[rev-vdW-DF2] α-cristobalite SiO2(101) slab bearing 4.9 single silanols (≡Si-OH) per square nanometer of surface, band of the bend of NH bonded to Mo and N (mixed with the rock of NH2 bonded to N; the higher in wavenumber of 2 such; one mode per cell) at the reacting site after the step O-MoCl4* + N2H4 → O-MoCl3(NHNH2)* + HCl (earlier: MoCl5 binds at O-H and loses Cl as HCl), in-plane cell area of 1.6 nm² (remark: such values missed their lab check in r2SCAN+rVV10; the product may have lower forms): harmonic frequency = 1445 cm-1